Calculated properties

monoclinic zirconium dioxide (space group #14), pair made of substitutional Al on the Zr site and the H interstitial, charge -1, spin 1/2, about C1 symmetry, nucleus: Zr with 7 O at 2.08 to 2.25 Å, 3.31 Å from the atom with the most spin
functional: DD-PBE0 on HSE06 geometries
remark: not checked against measurements; this charge is never the stable one
quadrupolar coupling constant of ⁹¹Zr: -17.4 MHz